First-principles data

With r2SCAN meta-GGA, we obtain for cubic PtKO3 [Pn-3] a bulk modulus of 93 GPa.